potassium calcium manganese oxide (KCaMnO4) in Fdd2, No. 43 by r²SCAN+U -> formation energy -2.2 eV per atom
FeBe5 intermetallic in F-43m, No. 216 by DFT-PBE -> formation energy -0.1 eV per atom
Li4I3Br in I-42m by r²SCAN+rVV10 -> formation energy -1.5 eV per atom
YHSe in P6_3/mmc, No. 194 by HSEsol -> formation energy -1.7 eV per atom
TiW2SiB4 in Pmmm, No. 47 by DFT-PBE -> formation energy -0.5 eV per atom
cesium niobium vanadium bromide (Cs2NbVBr6) in P-3m1, No. 164 by r²SCAN+U -> formation energy -1.5 eV per atom
barite-type europous sulfate by DFT (r2SCAN) -> formation energy -2.4 eV per atom
Sc4B5C11 in Pm, No. 6 by DFT-PBE -> formation energy -0.3 eV per atom
manganese chromium oxide (Mn3Cr4O12) in R3c, No. 161 by r²SCAN+U -> formation energy -2.0 eV per atom
alpha-plumbous fluoride by PBE0 -> formation energy -2.4 eV per atom [expt.: formation enthalpy -664 kJ/mol (orthorhombic)]
LaPdAuIn2 intermetallic in P4/nmm, No. 129 by DFT-PBE -> formation energy -0.6 eV per atom
YCuAl3 intermetallic in I4mm, No. 107 by DFT (r2SCAN) -> formation energy -0.5 eV per atom
lanthanum gold iodide (LaAu3I6) in R-3, No. 148 by r²SCAN+rVV10 -> formation energy -0.6 eV per atom
Hf5Sn2Te2S10 in C2/m, no spin by r²SCAN+rVV10 -> formation energy -1.4 eV per atom
sodium zinc phosphide (NaZnP) in P-62m, No. 189 by LAK -> formation energy -0.4 eV per atom
Sc3Pd4 intermetallic in R-3, No. 148 by DFT (r2SCAN) -> formation energy -0.9 eV per atom
rubidium sodium bismuth chloride (Rb2NaBiCl6) in Fm-3m, No. 225 by HSEsol -> formation energy -1.7 eV per atom
Zr2CdZn intermetallic in Fm-3m, No. 225 by DFT (r2SCAN) -> formation energy -0.2 eV per atom
lithium nickel iron oxide (Li2NiFeO4) in P-1, No. 2 by DFT (r2SCAN) -> formation energy -1.7 eV per atom
CaBeF4 in I-42m by DFT-PBE -> formation energy -3.6 eV per atom
Na2MgC4 in P42/nmc by DFT (r2SCAN) -> formation energy 0.2 eV per atom
YRe2SiC in Cmcm, No. 63 by DFT-PBE -> formation energy -0.5 eV per atom
aluminum vanadium oxide (Al2VO4) in Imma, No. 74 by r²SCAN+U -> formation energy -3.0 eV per atom
BAsO3 in Pbcm by r²SCAN+rVV10 -> formation energy -1.9 eV per atom
CdNiF5 in P-1 by r²SCAN+U -> formation energy -2.1 eV per atom
CsLuSiS4 in C2/m, No. 12 by HSEsol -> formation energy -1.5 eV per atom
Ca3Bi in P63/mmc by DFT-PBE -> formation energy -0.5 eV per atom
lanthanum platinum boride (LaPt4B) in P6/mmm, No. 191 by DFT-PBE -> formation energy -0.8 eV per atom
potassium lithium strontium arsenide (KLi2SrAs2) in P-3m1, No. 164, ISPIN = 1 by DFT (r2SCAN) -> formation energy -0.8 eV per atom
Si(SeO3)2 in P2_1/c, No. 14 by DFT-PBE -> formation energy -1.3 eV per atom
K3Te2Se in P-62m, No. 189 by r²SCAN+rVV10 -> formation energy -1.0 eV per atom
indium vanadium fluoride (InVF3) in R-3, No. 148 by r²SCAN+U -> formation energy -2.5 eV per atom